Calculated properties

With RPBE//rev-vdW-DF2, we obtain for O3* → O2* + O* on Ir(211) precovered with 9.1 O/nm² (A = 1.09 nm²) (remark: the layer rearranges into a higher form than its reference, and a lower one may exist; the layer has a lower arrangement that the search missed; the search may have missed a lower arrangement of the layer; no saddle, as the path falls straight to the products) an E_max(proposed path) − E(separately adsorbed products) of 2.33 eV.

With RPBE//rev-vdW-DF2, we obtain for the reaction SiH4* → SiH3* + H* on Si-terminated MnP-type RhSi(011) (axes b < a < c) precovered with 4.4 PF3 per nm² (A = 1.58 nm²) (remark: no saddle was found on the path) an E_max(proposed path) − E(separately adsorbed products) of 0.24 eV.